Q: What does r2SCAN give for one carbon atom introduced into the amorphous TaC structure (single periodic cell, energetically preferred site, surrounded by Ta at 2.12, 2.16, 2.27, 2.29, 2.34 Å) (remark: a learned potential made the glass)?
A: The vibrational frequency of C in the fixed host (lowest of three modes) is 409 cm⁻¹, the vibrational frequency of C in the fixed host (middle of three modes) is 465 cm⁻¹ and the vibrational frequency of C in the fixed host (highest of three modes) is 689 cm⁻¹.

Q: What does rev-vdW-DF2 give for atomic C on the TiN(100) surface (carbon in the energetically favored site, area density 1.4 nm⁻²) (remark: run without spin, though it may be magnetic)?
A: The vibrational frequency of C in the fixed host (lowest of three modes) is 192 cm⁻¹, the vibrational frequency of C in the fixed host (middle of three modes) is 195 cm⁻¹ and the vibrational frequency of C in the fixed host (highest of three modes) is 985 cm⁻¹.

Q: What does rev-vdW-DF2 give for the TS for inward diffusion of C at Ru(10-11) (1.5 C/nm², most stable subsurface site at depth ≤ 2.15 Å ↔ most stable site at depth 2.15–4.3 Å)?
A: The vibrational frequency of C in the fixed host (lower of two modes across the path) is 672 cm⁻¹ and the vibrational frequency of C in the fixed host (higher of two modes across the path) is 883 cm⁻¹.